Calculations on a free-standing slab model of the (100) surface of polar orthorhombic Pmn2_1 HfO2 containing 3 cation layers (indices based on a 3.4 × 5.1 × 3.8 Å unit cell, bare surfaces) with r2SCAN+rVV10 (remark: not checked against measurements; it may have no barrier to the lower form; only metastable) yield a γ_surf (mean of both faces) of 2.37 J/m², an energy difference E − Em (m: bulk monoclinic P21/c phase) of 2022.3 meV per cation, an excess energy over the most stable geometry identified for the same slab of 272 meV per cation and an abs(E_vac(top face) − E_vac(bottom face)) of 0.00 eV. Calculations on an unsupported (111) nanosheet comprising 3 cationic layers of orthorhombic Pca21-ZrO2 (polarization along the c axis, (1×2) surface cell, 1 O²⁻ added to the positive side and 1 removed from the negative side per 92 Å²) with r2SCAN on r2SCAN+rVV10 geometries (remark: not checked against measurements) yield a γ_surf (mean of both faces) of 1.26 J/m², an energy difference E − Em (m: bulk monoclinic P21/c phase) of 650.3 meV per cation, a total energy of the corresponding bulk phase relative to the bulk m-phase (P21/c) of 50.0 meV per cation, an energy change relative to the bare film per pair of surface charges added (negative = favorable) of -0.356 eV and a vacuum-level shift on going from the negatively to the positively polarised face of 0.12 eV.